r2SCAN predicts that an O atom (neighbours Ga at 1.81 Å (which has 4 O), Zn at 1.88 Å (4 O), In at 2.10 Å (5 O); 3.72 Å from the defect) at an O vacancy holding one H (charge -1; as H on metal; the missing O was bonded to 2 In and 1 Zn; nearest metals Zn at 1.4 Å, Ga at 1.5 Å, In at 2.4 Å, Zn at 2.9 Å and Zn at 3.5 Å) in melt-quenched amorphous InGaZnO4 (quench rate 3 K/ps) (remark: not checked against measurements; a learned potential made the glass; metals trap two of the electrons, and in HSE06 such forms are almost never as stable as charge +1; without the cell's charged background, about 0.2 eV higher per unit of positive charge; with the core hole its sign may differ) has an O 1s XPS binding energy shift (initial-state approximation) referenced to the mean of all O sites in the defect-free film of -0.66 eV and a ΔEB(O 1s, initial state) with respect to the same site in the defect-free cell of -1.09 eV.